DFT results

formula  symmetry  functional  rigidity modulus [GPa]  tensile modulus [GPa]  Poisson ratio  calculated density [g cm⁻³]  inverse volume compressibility [GPa]  universal anisotropy index A^U
NbReSi  P-62m  DFT (r2SCAN)  133  341  0.28  11.5  260  0.32
Sn4Sb2TeSe  Fmm2  r2SCAN+rVV10  18.1  48.1  0.33  6.64  47.9  2.0
Y2RhPt3Ge4  P-4m2  DFT (r2SCAN)  41.6  114  0.37  10.6  149  0.77
Ca3InN3  P63/m  DFT (r2SCAN)  52.2  129  0.23  3.82  80.2  0.02
C6H18Cl2N18NiO4  P3  r2SCAN+rVV10  7.5  20.3  0.36  2.01  23.8  1.7
MgCo2P2  I4/mmm  DFT (r2SCAN)  77.3  199  0.29  5.34  154  0.19
TaNb6Ru  I4/mmm  DFT (r2SCAN)  58.6  160  0.36  10.1  196  0.52
YMgGa3  Cmcm  DFT (r2SCAN)  45.4  112  0.23  5.21  68.3  0.31